First-principles data

At the HISS level, Sc substituting for Au in B11 TiAu (space group P4/nmm) (1 in 16) shows a D(E) averaged from about 0.4 eV below to about 0.4 eV above EF of 0.358 states/eV per atom.

At the DFT-HSE06 level, Ru substituting for In in rock-salt InSe (space group Fm-3m) (1 in 16) shows a D(E) averaged from about 0.4 eV below to about 0.4 eV above EF of 0.339 states/eV per atom.

At the r2SCAN+SOC level, C3 Ge1 Si3 Sn1 (space group Pm) shows a D(E) averaged from about 0.4 eV below to about 0.4 eV above EF of 0.068 states/eV per atom.

At the BEEF-vdW level, In1 Pd1 (space group Pm-3m) shows a D(E) averaged from about 0.4 eV below to about 0.4 eV above EF of 0.365 states/eV per atom.

At the DFT-PBEsol level, the point defect Pd(Ni) in Co3 Fe6 Ni2 Pt1 (space group P4/mmm) (25% Pd doping) shows a D(E) averaged from about 0.4 eV below to about 0.4 eV above EF of 0.956 states/eV per atom, a DOS spin polarization near EF of -52.12 %, a net spin magnetization integrated over the cell of 45.07 Bohr magnetons and a max. atomic spin moment ms of 2.779 Bohr magnetons.

According to DFT-r2SCAN, Fe1 Nb3 Ni1 (space group Fmmm) has a D(E) averaged from about 0.4 eV below to about 0.4 eV above EF of 1.091 states/eV per atom.

According to BEEF-vdW, the point defect Pb(Si) in C54 TiSi2 (site fraction 1/24) has a D(E) averaged from about 0.4 eV below to about 0.4 eV above EF of 0.388 states/eV per atom.

At the DFT-r2SCAN level, ordered TaW1.5Mo1.5 (space group Pmm2) shows a D(E) averaged from about 0.4 eV below to about 0.4 eV above EF of 0.442 states/eV per atom.

At the DFT-HSE06 level, the neutral point defect Ga(i) in Ba2 Ga1 Mg2 (space group C2/c) (40 atoms/cell) shows a D(E) averaged from about 0.4 eV below to about 0.4 eV above EF of 0.523 states/eV per atom.

According to DFT-r2SCAN, a neutral Zn vacancy (site 3 of 3) in MgAu6Zn5 (space group C2/m) (24-atom cell) (remark: doubtful) has a D(E) averaged from about 0.4 eV below to about 0.4 eV above EF of 0.238 states/eV per atom.

According to HISS, Hf substituting for Nb (next to 2 C and 4 N) in TiNb3C2N2 (space group I4/mmm) (1 in 12) has a D(E) averaged from about 0.4 eV below to about 0.4 eV above EF of 0.300 states/eV per atom.

At the DFT-r2SCAN level, the point defect Al(Ge) in Au3 Ge1 La1 (space group P1) (site fraction 1/7) shows a D(E) averaged from about 0.4 eV below to about 0.4 eV above EF of 0.375 states/eV per atom.